Calculated properties

- La3Ru (space group Pnma), Au substituting for Ru, 1 in 8: optB86b-vdW D(E) averaged from about 0.4 eV below to about 0.4 eV above E_F 1.200 states/eV per atom